{"formula": "CSi3", "sg": "P3m1", "case": "-0.5% biaxial strain in the (0001) plane", "xc": "DFT (LDA)", "calculated Eg [eV]": 0.00}
{"formula": "strontium titanium niobium oxide Sr2TiNbO6", "sg": "P4/mmm", "case": "+1.5% isotropic strain within the (001) plane", "xc": "LAK", "calculated Eg [eV]": 0.00}
{"formula": "1T-PtSe2", "sg": "P-3m1", "case": "under 1 GPa", "xc": "PBE+D3(BJ)", "calculated Eg [eV]": 0.00, "experiment": "PtSe2 (1T, P-3m1): band gap = 0.62 eV (film, bilayer, scanning tunneling spectroscopy)"}
{"formula": "W2SSe3", "sg": "P-6m2", "xc": "SCAN", "calculated Eg [eV]": 0.67}
{"formula": "In2Ga2AsBi3", "sg": "R3m", "case": "with the lattice vectors of In2Ga2AsSb3", "xc": "PBE+D3(BJ)", "calculated Eg [eV]": 0.00}
{"formula": "indium gallium aluminum nitride In2GaAl4N7", "sg": "Imm2", "xc": "DFT-PBE", "calculated Eg [eV]": 1.27}
{"formula": "CdZn3Se2Te2", "sg": "Pm", "xc": "HSE06@PBE", "calculated Eg [eV]": 1.46}
{"formula": "Zn3S2Se", "sg": "C222", "xc": "HSE06@PBE", "calculated Eg [eV]": 2.20}
{"formula": "cubic double perovskite Sr2ZnWO6", "xc": "DFT-PBEsol", "calculated Eg [eV]": 2.81}
{"formula": "PtSn", "sg": "Pm-3m", "xc": "WC", "calculated Eg [eV]": 0.00, "experiment": "PtSn (B8_1, P63/mmc): band gap = 0 eV (a metal, no gap)"}
{"formula": "fluorite-type NiSi2", "case": "+1.8% shear, axes [001] and [110]", "xc": "DFT-PBE", "calculated Eg [eV]": 0.00}
{"formula": "BaSrO2", "sg": "P4/mmm", "xc": "GW (G0W0 from PBE)", "calculated Eg [eV]": 3.55}
{"formula": "Hg4Sn2S4TeSe", "sg": "Amm2", "xc": "HSE03", "calculated Eg [eV]": 0.00}
{"formula": "Mg4SiGe", "sg": "R-3m", "case": "+1.6% equibiaxial strain in (0001), other strain components zero", "xc": "DFT-PBE", "remark": "doubtful: the gap is so narrow that the bands may be crossed or inverted", "calculated Eg [eV]": 0.13}
{"formula": "ZnSnPAs", "sg": "I2_12_12_1", "xc": "PBE+D3", "calculated Eg [eV]": 0.18}
{"formula": "barium tantalum tin oxide Ba2TaSnO6", "sg": "P4/mmm", "case": "+2.4% equibiaxial strain in (100), other strain components zero", "xc": "DFT-PBEsol", "calculated Eg [eV]": 0.00}
{"formula": "wurtzite SiGe", "case": "-1.2% isotropic strain within the (11-20) plane", "xc": "GFN1-xTB (tight binding)", "calculated Eg [eV]": 0.21, "experiment": "Si0.5Ge0.5 (alloy, amorphous): optical gap = 1.43 eV (film, hydrogenated a-Si,Ge:H, about 50 at.% Ge, magnetron sputtered, Tauc plot)"}
{"formula": "sodium tin tungsten oxide Na6SnWO8", "sg": "P2", "case": "+2.4% isotropic strain within the (001) plane", "xc": "DFT (r2SCAN)", "calculated Eg [eV]": 2.94}
{"formula": "Cd2OSe", "sg": "R-3m", "xc": "DFT (r2SCAN)", "calculated Eg [eV]": 0.00}
{"formula": "GaAlSb2", "sg": "R3m", "xc": "DFT-PBE", "calculated Eg [eV]": 0.15}
{"formula": "lead zirconium tin oxide Pb2ZrSnO6", "sg": "Pmm2", "xc": "hybrid DFT (HSE06)", "calculated Eg [eV]": 3.86}
{"formula": "tungsten molybdenum selenide W3MoSe8", "sg": "P-6m2", "case": "under 8 GPa", "xc": "TASK", "calculated Eg [eV]": 0.72}
{"formula": "monoclinic ZrO2", "sg": "P21/c", "xc": "hybrid DFT (HSE06)", "calculated Eg [eV]": 5.22, "experiment": "band gap = 5.83 eV (monoclinic, direct)"}
{"formula": "hafnium zirconium titanium oxide HfZrTi2O8", "sg": "C222", "xc": "GLLB-SC", "calculated Eg [eV]": 4.43}